Simulation summary

DD-PBE0 on r2SCAN geometries run on an extra In atom in amorphous Al2O3, charge +2, Fermi level at mid-gap, mean over cells' lowest sites (remark: not checked against measurements; a learned potential made the glass) finished: solution energy (against a free In atom) = -0.69 eV
PBEsol on r2SCAN geometries run on an extra Mo atom in amorphous Zr2Al2O7, charge +3, Fermi level at mid-gap, mean over cells' lowest sites (remark: not checked against measurements; a learned potential made the glass) finished: solution energy (against bulk Mo) = 1.33 eV, solution energy (against a free Mo atom) = -5.79 eV
DD-PBE0 on r2SCAN geometries run on an extra Mg atom in organosilicate glass (SiCOH) with two methyl groups to three Si, charge +1, Fermi level at mid-gap, mean over cells' lowest sites (remark: not checked against measurements; the glass is a bond-switching model) finished: solution energy (against a free Mg atom) = -1.02 eV
optB86b-vdW on r2SCAN geometries run on MoSi₂ (molybdenum disilicide) [I4/mmm], Ni dopant on a Mo site, element-rich limits at μ_i = μ_i(pure element) or where a vacancy formation energy reaches zero, other compounds neglected (remark: not checked against measurements; may not be converged with the cell's size) finished: solution energy (Mo-rich, Ni from bulk Ni) = 2.07 eV, solution energy (Si-rich, Ni from bulk Ni) = 0.69 eV
PBEsol on rescaled r2SCAN geometries run on Ti (titanium) [P6₃/mmc], N interstitial, energetically preferred site, N with 6 neighboring Ti, referenced to N₂ gas (remark: the same calculation in r2SCAN missed its lab check on heats of solution) finished: solution energy (without zero-point energy) = -4.14 eV, solution energy (with zero-point energy from r2SCAN) = -4.12 eV
r2SCAN+rVV10 on r2SCAN geometries run on one Mg interstitial in carbon-doped oxide (SiCOH) with one in four bridges being CH₂, +1 charge state, Fermi level at the middle of the gap, averaged over supercells using the most stable site in each (remark: not checked against measurements; the glass is a bond-switching model) finished: solution energy (against bulk Mg) = 1.04 eV, solution energy (against a free Mg atom) = -0.78 eV
RPBE on rescaled r2SCAN geometries run on Ru₂Al₃ [I4/mmm], oxygen trapped by the ruthenium vacancy, O adjacent to 5 Al, relative to the defect-free crystal and gas-phase O₂, pure Ru as reservoir for the removed Ru (remark: not checked against measurements) finished: solution energy (without zero-point energy) = -0.88 eV, solution energy (with zero-point energy from r2SCAN) = -0.86 eV
RPBE run on Co [Fm-3m], interstitial F, ferromagnetic, most stable site, F next to 4 Co, F taken from F2 gas (remark: not checked against measurements) finished: solution energy (without zero-point energy) = 1.39 eV, solution energy (with zero-point energy) = 1.44 eV
r²SCAN run on NbN (niobium mononitride) [P-6m2], Co dopant on a N site (remark: not checked against measurements) finished: solution energy (against bulk Co and N2) = 7.93 eV
r²SCAN run on interstitial Cu in amorphous GeO₂, -1 charge state, Fermi level at the middle of the gap, averaged over supercells using the most stable site in each (remark: not checked against measurements; a learned potential made the glass) finished: solution energy (against bulk Cu) = 2.66 eV, solution energy (against a free Cu atom) = -1.24 eV
RPBE on r2SCAN geometries run on WSi₂ (tungsten disilicide) [I4/mmm], Ti dopant on a W site, element-rich limits at μ_i = μ_i(pure element) or where a vacancy formation energy reaches zero, other compounds neglected (remark: not checked against measurements; may not be converged with the cell's size) finished: solution energy (W-rich, Ti from bulk Ti) = -0.38 eV, solution energy (Si-rich, Ti from bulk Ti) = -1.29 eV
r²SCAN run on interstitial Mg in amorphous TiO₂, +2 charge state, Fermi level at the middle of the gap, averaged over supercells using the most stable site in each (remark: not checked against measurements; a learned potential made the glass) finished: solution energy (against bulk Mg) = -5.63 eV, solution energy (against a free Mg atom) = -7.34 eV
optB86b-vdW on r2SCAN geometries run on TaSi₂ (tantalum disilicide) [P6₂22], Mo interstitial (remark: not checked against measurements) finished: solution energy (against bulk Mo) = 4.80 eV
r2SCAN+rVV10 on r2SCAN geometries run on added In atom in a-SiOCN (11% H), for q = 0, averaged over cells with only the lowest-energy site of each counted (remark: not checked against measurements; the glass is a bond-switching model) finished: solution energy (against bulk In) = 1.42 eV, solution energy (against a free In atom) = -1.23 eV
r2SCAN+rVV10 on rescaled r2SCAN geometries run on Ni₃Si (trinickel silicide) [Pm-3m], B interstitial, most favorable site, B 6-fold coordinated to Ni, μ_B referenced to B₂H₆ consumed and H₂ formed (remark: not checked against measurements) finished: solution energy (without zero-point energy) = 1.01 eV, solution energy (with zero-point energy from r2SCAN) = 0.71 eV
rev-vdW-DF2 on r2SCAN+rVV10 geometries run on hydrogenated amorphous silicon carbide (SiC:H) with 42% H (modelled as Si40C44H60), one N2 molecule, at one cell's lowest site, centred 2.3 Å from the nearest atom of the undisturbed glass, closest contact N to H 2.43 Å (remark: not checked against measurements; the glass is a bond-switching model) finished: solution energy (from the free gas, negative if bound) = 0.07 eV
r2SCAN+rVV10 on r2SCAN geometries run on interstitial Cu in amorphous Al₂SiO₅, for q = 0, averaged over cells with only the lowest-energy site of each counted (remark: not checked against measurements; a learned potential made the glass) finished: solution energy (against bulk Cu) = 2.67 eV, solution energy (against a free Cu atom) = -1.46 eV
r²SCAN run on TiB₂ (titanium diboride) [P6/mmm], Ag dopant on a B site (remark: not checked against measurements; may not be converged with the cell's size) finished: solution energy (against bulk Ag and bulk B) = 7.47 eV
optB86b-vdW on r2SCAN geometries run on TiAl3 [I4/mmm], Ag on Ti's site (remark: not checked against measurements) finished: solution energy (against bulk Ag and bulk Ti) = 2.00 eV
r2SCAN+rVV10 on r2SCAN geometries run on interstitial Co in amorphous HfO₂, -1 charge state, Fermi level at the middle of the gap, averaged over supercells using the most stable site in each (remark: not checked against measurements; a learned potential made the glass; the glass settled further in some cells) finished: solution energy (against bulk Co) = 3.27 eV, solution energy (against a free Co atom) = -1.62 eV
HSE06 on r2SCAN geometries run on interstitial Li in amorphous Sc₂O₃, +1 charge state, Fermi level at the middle of the gap, averaged over supercells using the most stable site in each (remark: not checked against measurements; a learned potential made the glass) finished: solution energy (against a free Li atom) = -3.57 eV
r2SCAN on r2SCAN+rVV10 geometries run on 7 at.% F-doped silica glass (SiOF) modeled as Si₃₆F₈O₆₈, one Xe atom, at the minimum-energy site of one simulation cell, centre 3.61 Å from the closest atom of the guest-free glass, closest contact Xe···F = 3.64 Å (remark: not checked against measurements; the glass is a bond-switching model) finished: solution energy (from the free gas, negative if bound) = -0.10 eV
r²SCAN run on CuAl2 [I4/mcm], O trapped at a vacancy of Cu, O next to 4 Al, including the vacancy's formation, O taken from H2O with release of H2, removed Cu referred to the pure element (remark: not checked against measurements) finished: solution energy (without zero-point energy) = -0.51 eV, solution energy (with zero-point energy) = -0.73 eV
RPBE on r2SCAN geometries run on TiSi2 [Fddd], Ni on Ti's site (remark: not checked against measurements) finished: solution energy (against bulk Ni and bulk Ti) = 1.97 eV